1. AgScP$_2$S$_6$ in P$\bar{3}$1c, two-dimensional crystal, 1 monolayer: HSE06 hybrid DFT conduction band minimum below the vacuum level 3.71 eV
2. MgGeO3 in C2/m, (100) surface, 12.4 Å film: revPBE conduction band minimum below the vacuum level 4.51 eV
3. KNaLi2Te2 in Pmma, (110) surface, 4.6 Å film: DFT (PBEsol) conduction band minimum below the vacuum level 1.83 eV
4. ordered Cd$_{0.75}$Zn$_{0.25}$S$_{0.5}$Se$_{0.5}$(010) surface in Cm, 4.1 Å thick film: DFT-LDA conduction band minimum below the vacuum level 3.58 eV
5. InAlP2 in Pmc21, (010) surface, 13.8 Å film: rVV10 conduction band minimum below the vacuum level 4.06 eV
6. ordered GeAs$_{0.5}$P$_{0.5}$, two-dimensional crystal: revPBE conduction band minimum below the vacuum level 3.73 eV
7. Pb3STe2 in P-3m1, (10-10) surface, 3.9 Å film: HSE03 conduction band minimum below the vacuum level 4.10 eV
8. Y$_2$O$_3$(0001) surface in R$\bar{3}$c, 10.1 Å thick film: DFT (PBE) conduction band minimum below the vacuum level 1.26 eV; vs measured: Y2O3 (Ia-3): electron affinity = 1.84 eV
9. AlIn5As6 in Cm, (010) surface, 6.4 Å film: DFT (PBE) conduction band minimum below the vacuum level 4.47 eV
10. NaCl-type BaSe(110) surface, 18.9 Å thick film: PBE+D3 conduction band minimum below the vacuum level 2.29 eV; vs measured: BaSe (cubic, Fm-3m): electron affinity = 0.95 eV (298 K)
11. beta-Ge$_3$N$_4$(0001) surface, 7.7 Å thick film: PBE0@PBE conduction band minimum below the vacuum level 4.50 eV
12. Al$_2$InP$_3$(11$\bar{2}$0) surface in P3m1, 4.0 Å thick film: DFT-LDA conduction band minimum below the vacuum level 3.96 eV